First-principles data

With PBEsol on HSE06 geometries, we obtain for the Sc-Si pair (Sc_Si–Si_C) in 4H-carborundum [P63mc] (4H polytype, charge 0, spin 1/2, on the quasi-cubic site of C and the quasi-cubic site of Si, about C3v symmetry, nucleus: Sc with 4 C at 2.07 to 2.28 Å and 4 Si at 2.53 to 2.63 Å, part of the defect, 2.53 Å from the atom with the most spin) a spin density integrated over the atom's Voronoi cell of 0.149 electrons.
With r2SCAN on HSE06 geometries, we obtain for N on O's site next to Sc on Hf's site in HfO2 [Pca21] (charge +1, spin 1/2, on the O site with 3 Hf at a mean 2.10 Å, about C1 symmetry, nucleus: Hf with 6 O at 2.04 to 2.21 Å and 1 N at 2.19 Å, 2.19 Å from the atom with the most spin) (remark: the electron may be partly the host's own) a spin density integrated over the atom's Voronoi cell of -0.009 electrons.